{"formula": "PtV3C", "sg": "Pm-3m", "xc": "r2SCAN", "ΔHf [eV atom⁻¹]": -0.54}
{"formula": "RbTlCdF4", "sg": "I4mm", "xc": "r2SCAN", "ΔHf [eV atom⁻¹]": -2.44}
{"formula": "CuNi2Ba", "sg": "R-3m", "xc": "r2SCAN", "ΔHf [eV atom⁻¹]": 0.00}
{"formula": "Sn3AgSc2", "sg": "C2/c", "xc": "r2SCAN", "ΔHf [eV atom⁻¹]": -0.38}
{"formula": "frolovite (CaB2O8H8)", "xc": "r²SCAN+rVV10", "ΔHf [eV atom⁻¹]": -1.77}
{"formula": "Rb4ICl3", "sg": "I4/mmm", "xc": "r²SCAN+rVV10", "ΔHf [eV atom⁻¹]": -2.10}
{"formula": "SnPdBaSi2", "sg": "I4mm", "xc": "r2SCAN", "ΔHf [eV atom⁻¹]": -0.50}
{"formula": "Ag4InP10", "sg": "R3m", "xc": "r2SCAN", "ΔHf [eV atom⁻¹]": -0.07}